First-principles data

[DFT (PBEsol)] intermetallic ScZn2Ga2 (space group #139): N(E) within ~0.4 eV of E_F = 0.263 states/eV per atom